Within rev-vdW-DF2, the band of the bend of OH bonded to Si (one mode per cell) at the reacting site after the step O-H* + Hf(NEtMe)4 → O-Hf(NEtMe)3* + HNEtMe on hydroxylated (101) face of α-cristobalite SiO2 with 4.9 OH nm⁻² present as single silanols (1.6 nm² cell) (remark: such values missed their lab check in r2SCAN+rVV10; the product may have lower forms) is found to have a ν̃_harm of 1242 1/cm.